First-principles data

| Crystal | Space group | System | Method | Remark | Result |
|---|---|---|---|---|---|
| wurtzite ZnO | P63mc | Ga on Zn's site next to a vacancy of O, net spin 1 μB at charge +2 and 0 μB at charge +1 | DFT-HSE06 | one charge is never the lowest (negative U); the pair isn't bound at some charges; such values missed their lab check | lattice relaxation energy in charge state +2, starting from the relaxed structure of charge state +1 1.09 eV; electron–phonon coupling strength (Huang–Rhys factor) in charge state +2, from the geometry of charge state +1 65; effective harmonic phonon energy of the q = +2 potential energy curve in the +2/+1 configuration coordinate diagram 14 meV; lattice relaxation energy in charge state +1, starting from the relaxed structure of charge state +2 1.12 eV; electron–phonon coupling strength (Huang–Rhys factor) in charge state +1, from the geometry of charge state +2 53; effective harmonic phonon energy of the q = +1 potential energy curve in the +2/+1 configuration coordinate diagram 18 meV |
| a-In-Ga-O (cation ratio In:Ga = 1:5) | - | O atom (bonded to 3 Ga; 3.52 Å from the defect) at interstitial H (charge -1; as a hydroxyl; nearest metals Ga at 2.2 Å, Ga at 2.3 Å, In at 2.7 Å, Ga at 3.3 Å and Ga at 3.6 Å) | HSE06 on r2SCAN geometries | such values missed their lab check; a learned potential made the glass; the structure isn't a minimum in HSE06; it may ionize in a larger cell; metals trap two of the electrons, and in HSE06 such forms are almost never as stable as charge +1 | ¹⁷O QCC (C_Q) 4.12 MHz |
| NiAl | Pm-3m | H-O pair (interstitial H and O off-centre on a vacant Ni site), CsCl type structure, 108-site supercell, 2.09 Å apart, sharing no host neighbours, H beside 1 Ni, O beside 4 Al and 1 Ni | DFT-r2SCAN | not checked against measurements; the lone H has another site of nearly the same energy; may include binding to the vacancy beside O | pair binding energy (positive when binding is favorable) 0.256 eV |
| an adatom of Au on free-standing monolayer WSe2 (2H) under 2% biaxial compression | - | - | rev-vdW-DF2 | its spin or shape changed in this method; such values missed their lab check | charge-state transition level (+/0) referenced to the VBM -0.16 eV; charge-state transition level (+/0) under the CBM 1.70 eV; ε(+1/0) − E_vac -5.39 eV; charge-state transition level (0/−) referenced to the VBM 1.07 eV; charge-state transition level (0/−) under the CBM 0.48 eV; ε(0/-1) − E_vac -4.17 eV |
| amorphous phase of In-Ga-Zn-O with 1:3:6 cation stoichiometry | - | O atom (neighbours Zn at 1.92 Å (which has 4 O), Zn at 1.92 Å (4 O), Zn at 1.96 Å (4 O), In at 2.15 Å (6 O); 2.64 Å from the defect) at an O vacancy (charge +2; the missing O was bonded to 1 Ga and 2 Zn; nearest metals Zn at 2.3 Å, Zn at 2.4 Å, Ga at 2.5 Å, Zn at 2.9 Å and Ga at 3.0 Å) | r2SCAN ΔSCF | not checked against measurements; a learned potential made the glass; without the cell's charged background, about 0.2 eV higher per unit of positive charge | ΔEB(O 1s) with respect to the pristine-film O average 0.19 eV |
| initially bare Ge(100), with buckled dimers (p(2×2)), then modified (added HCl: 0.8 per nm²) | - | recoil ejection of Cl from the surface, kick along the outward normal to the Cl atom, which has 1 Cl-Ge bond to the surface and is outermost, 1.28 nm² cell at 0 K | PBEsol on r2SCAN geometries | the same calculation in r2SCAN missed its lab check on differences between elements' cohesive energies | ΔE for removal of neutral Cl to infinity (all atoms frozen) 3.89 eV |
| TiSi | Pnma | Cr replacing Ti | DFT-r2SCAN | not checked against measurements | Cr impurity formation energy, referenced to bulk Cr and bulk Ti 1.87 eV |
| Si diffusion along the Ru(0001)/N-terminated TiN(111) coincidence interface | - | 16:13 heterointerface supercell, azimuthal angle 13.9°, misfit strain of 0.3% and 0.3% accommodated in TiN | DFT-PBEsol | the same calculation in r2SCAN missed its lab check; an idealized interface | solute segregation energy from the preferred site in bulk ruthenium (negative for binding) -0.62 eV |
| first transition state in the aqueous cleavage of the Si-O bond of Si(OH)3-OC(O)CH3 (a cluster model of deposited SiO2) by OH⁻ | - | 3 further explicit waters, etchant at 1 mol/L, associative path; at this point: Si-O forms and 2 H transfers | B3LYP-D4/C-PCM | - | Si(central)–O(leaving) bond length 1.757 Å; magnitude of the imaginary frequency ν‡ 164 cm^-1; Si···O distance for the bond being formed 2.152 Å; entering group–reaction centre–leaving group angle 174 ° |
| amorphous Ga-Zn oxide (Ga:Zn = 5:1) | - | O atom (bonded to 3 Ga; 3.24 Å from the defect) at interstitial H (charge -1; as a hydroxyl; nearest metals Ga at 2.3 Å, Ga at 2.5 Å, Ga at 2.6 Å, Zn at 2.7 Å and Ga at 2.9 Å) | DFT-r2SCAN | not checked against measurements; a learned potential made the glass; metals trap two of the electrons; without the cell's charged background, about 0.2 eV higher per unit of positive charge; with the core hole its sign may differ | ΔEB(O 1s, initial state) with respect to the pristine-film O average -0.12 eV; O 1s binding energy shift without final-state effects, relative to the same atom in the absence of the defect 0.09 eV |
| rutile SnO2 | P42/mnm | Zn on Sn's site, charge -1, spin 1/2, about Cs symmetry, nucleus: Sn with 6 O at 1.99 to 2.16 Å, 2.16 Å from the atom with the most spin | DFT-HSE06 | the isotropic part lacks core polarization | smallest-magnitude ¹¹⁹Sn A-tensor principal component 106 MHz; intermediate-magnitude principal component of the tin-119 hyperfine interaction 111 MHz; tin-119 hyperfine tensor eigenvalue with the largest absolute value 127 MHz |
| reaction HF + Ti(OH)3(OTiF2(OH)) → TiF3(OH) + Ti(OH)4 in aqueous solution | - | 1 molar in pure water, molecules treated as undissociated, explicit solvent omitted | ωB97M-V/SMD//B3LYP-D4 | checked against only a few measurements; the continuum hydrates HF too weakly | reaction free energy at 25 °C -22.9 kJ/mol; electronic reaction energy -1.1 kJ/mol |
| the aqueous cleavage of the Si-O bond of SiF3-OSi(NH2)3 (a cluster model of silicon oxynitride) by HF | - | 3 further explicit waters, etchant at 1 mol/L, associative path | ωB97M-V/C-PCM//B3LYP-D4 | this method missed its lab check; the change with temperature is unreliable | log10 of the Eyring rate constant per bond (s⁻¹) at 80 °C and 1 M etchant 7.4 |
| monoclinic HfO2(-111), initially bare, with O replaced by 2 F at 0.8 per nm² | - | recoil ejection of HfF from the surface, kick along the outward normal to the entire HfF group with the ligands it shares with neighbours, 6 Hf–O and 2 F–Hf surface bonds, Hf 1.59 Å beneath the top atom, cell area 1.31 nm², 0 K | r2SCAN molecular dynamics | not checked against measurements | outward translational energy of desorbed HfFO2 (estimated, 28.44 eV recoil) 7.10 eV |
| interstitial H in amorphous In-Al-Zn oxide (In:Al:Zn = 3:1:2) | - | - | DFT-r2SCAN | a learned potential made the glass; not checked against measurements; some of its traps are shallow in r2SCAN, and may ionise in a larger cell | standard deviation among sites of the energy of the hydroxyl form with two neighbouring trapped electrons minus that of the hydride form in the -1 charge state 0.35 eV |
| amorphous Ga-Zn oxide (Ga:Zn = 1:1) | - | O atom (bonded to 1 Ga and 3 Zn at 1.87 to 2.08 Å), defect-free, quenched sample 8 | HSE06 on r2SCAN geometries | such values missed their lab check; a learned potential made the glass | ¹⁷O QCC (C_Q) -2.02 MHz |
| zinc-blende ZnS | F-43m | interstitial Si atom | r2SCAN with HSE06 band edges | a lower state may be missing; the host's gap may be too narrow | charge-state transition level (0/−) referenced to the VBM 2.87 eV; charge-state transition level (0/−) under the CBM 0.50 eV |
| amorphous phase of In-Ga-Zn-O with 2:1:3 cation stoichiometry | - | Zn atom (bonded to 4 O; 3.68 Å from the defect) at an O vacancy holding one H (charge -1; as H on metal; the missing O was bonded to 2 In and 2 Zn; nearest metals In at 2.2 Å, In at 2.3 Å, Zn at 2.4 Å, Ga at 2.9 Å and Zn at 3.0 Å) | LAK on r2SCAN geometries | such values missed their lab check; a learned potential made the glass; it may ionize in a larger cell; metals trap two of the electrons, and in HSE06 such forms are almost never as stable as charge +1; the sign means little, as η is near 1 | nuclear quadrupole coupling constant C_Q of ⁶⁷Zn -12.2 MHz |
| ligand redistribution Co(CH2CHCH2)(CO)3(g) + TiCl4(g) → CoCl(CO)3(g) + Ti(CH2CHCH2)Cl3(g) | - | - | transition-state theory with Eckart tunneling on r2SCAN-D4//ωB97X-D3(BJ) | not checked against measurements; needs a change of spin, so may be far slower; another path, which needs no crossing of spins, may set the rate | log10(k∞/cm³ molecule⁻¹ s⁻¹) at 100 °C on the triplet surface -32.9; log10(k∞/cm³ molecule⁻¹ s⁻¹) at 200 °C on the triplet surface -28.9; log10(k∞/cm³ molecule⁻¹ s⁻¹) at 300 °C on the triplet surface -26.2; log10(k∞/cm³ molecule⁻¹ s⁻¹) at 400 °C on the triplet surface -24.3 |
| clean Mo(110) surface | - | band of the in-plane vibration of H bonded to three Mo (the lower in wavenumber of 2 such; one mode per cell) at the reacting site after the step N2H4 → NHNH2* + H* (N2H4 dissociates at a bond to H), in-plane cell area of 1.1 nm² | DFT-PBEsol | not checked against measurements; the product may have lower forms | infrared band strength per cell for out-of-plane polarisation 0.1 km/mol |
| amorphous phase of In-Ga-Zn-O with 1:4:1 cation stoichiometry | - | O atom (bonded to 2 Ga and 1 Zn; 3.82 Å from the defect) at an O vacancy (charge +2; the missing O was bonded to 2 Ga and 1 Zn; nearest metals Ga at 2.1 Å, Ga at 2.4 Å, Ga at 2.8 Å, Ga at 3.0 Å and Zn at 3.2 Å) | LAK on r2SCAN geometries | such values missed their lab check; a learned potential made the glass | ¹⁷O QCC (C_Q) 4.39 MHz |
| a-Ga-Zn-O (cation ratio Ga:Zn = 1:2) | - | Zn atom (bonded to 4 O; 2.47 Å from the defect) at interstitial H (charge +1; as a hydroxyl; nearest metals Zn at 2.4 Å, Zn at 2.5 Å, Zn at 2.6 Å, Zn at 3.2 Å and Zn at 3.2 Å) | LAK on r2SCAN geometries | such values missed their lab check; a learned potential made the glass | nuclear quadrupole coupling constant C_Q of ⁶⁷Zn -11.1 MHz |
| HfZrO4 | Cmmm | Cu replacing Hf | DFT-r2SCAN | the spin is unsure | local magnetic moment on the Cu atom in charge state -2, within its PAW sphere 0.69 μ_B |
| reaction HfH(Cp)* → HfH* + (Cp)* on Hf/N-terminated HfN(100) | - | - | optB88-vdW//rev-vdW-DF2 | the same calculation in rev-vdW-DF2 missed its lab check | forward activation barrier from the adsorbed reactant 1.75 eV |
| AlClF on Al-terminated D0₂₃-ZrAl3(110) | - | - | rev-vdW-DF2 | - | q_ads (Bader) -0.71 e; work function change upon adsorption at one adsorbate per 1.47 nm² 0.39 eV; wavenumber of the stiffest harmonic adsorbate mode 510 cm^-1 |
| Mg substituted at the W position in non-crystalline Ru46W28N26 | - | sample mean, one value per site | RPBE on r2SCAN geometries | not checked against measurements; a learned potential made the glass; only 2 sites gave a value; sites were chosen for an easy hop of the host's atom | binding energy to a neighboring W vacancy (positive = attractive) -0.26 eV; vacancy-mediated migration barrier into an adjacent W vacancy 0.26 eV; Q − Q_self for the vacancy hop, with W as the self-diffusing atom (barrier difference less binding) -0.79 eV |
| an intermediate of the gas-phase ligand exchange Ta((CH3)3CN)(N(CH3)2)3 + BH3 → TaH((CH3)3CN)(N(CH3)2)2 + BH2N(CH3)2 | - | singlet, with both the old and the new bonds | r2SCAN-D4//ωB97X-D3(BJ) | not checked against measurements | ΔH_298 with respect to the isolated reactants -195.4 kJ/mol |
| fluorine-passivated anatase TiO2(101), 5.2 terminal + 5.2 bridging F per nm² | - | O atom (bonded to H and C; donating an H bond to F) of intact adsorbed HCOOH, adsorbed at a surface density of 0.86 × 10¹⁴ per cm² | PBEsol ΔSCF on r2SCAN+rVV10 geometries | its lab check passed, but had no case like this | O 1s core-level binding energy (CLBE, from the surface's pre-adsorption vacuum level, aligned to one measured peak) 540.76 eV; ΔEB(O 1s) relative to the substrate line 3.51 eV |
| SrO-terminated, hydroxylated and reconstructed tetragonal SrTiO3(001) surface with two-Sr-bridging OH and lattice OH, after exchanging 3.3 OH per nm² for F | - | reaction OH(surface) + HF(g) → F(surface) + H2O(g), surface area of 1.21 nm² per cell | r2SCAN+rVV10 | not checked against measurements | mean energy of reaction for building up this coverage from zero -0.78 eV; average ΔE of reaction over the coverage range from 1.7 per nm² to the present coverage -0.77 eV |
| a-In-Zn-O (cation ratio In:Zn = 1:3) | - | Zn atom (bonded to 4 O; 3.66 Å from the defect) at an O vacancy (charge +2; the missing O was bonded to 1 In and 3 Zn; nearest metals Zn at 2.3 Å, Zn at 2.3 Å, Zn at 2.5 Å, In at 2.5 Å and Zn at 3.1 Å) | DFT-r2SCAN | not checked against measurements; a learned potential made the glass; includes a lasting rearrangement of the glass; without the cell's charged background, about 0.2 eV higher per unit of positive charge; with the core hole its sign may differ | ΔEB(Zn 1s, initial state) with respect to the pristine-film Zn average -0.27 eV; Zn 1s binding energy shift without final-state effects, relative to the same atom in the absence of the defect 0.05 eV |
| interstitial H near the interface of HfSiO4 on Si(001) | - | 0.2 Å into the amorphous HfSiO4 from interface 1, the upper (001) face of Si against HfSiO4, bonded to 1 Si at charge +1, bonded to 1 Si at charge -1, Fermi level at the VBM of Si, against H2 molecules | DFT-r2SCAN | one site in one model; its rebonding leaves an atom further out short of a bond; not checked against measurements | formation energy for a defect charge of 0 1.00 eV |
| H-transfer step from adsorbed Ir(CH2CHCHCH2) to the Ir(100) surface, Ir(CH2CHCHCH2)* → Ir(CH2CHCHCH)* + H* | - | - | optB88-vdW//rev-vdW-DF2 | this method puts whole depositions too far uphill | ΔE of reaction with adsorbates at infinite separation -0.02 eV |